Q: What does r2SCAN give for Al2Sr3SbO9 [P-3m1]?
A: The average Bader charge of Sr is 1.62 e, the average Bader charge of Al is 2.60 e, the average Bader charge of Sb is 3.12 e and the average Bader charge of O is -1.46 e.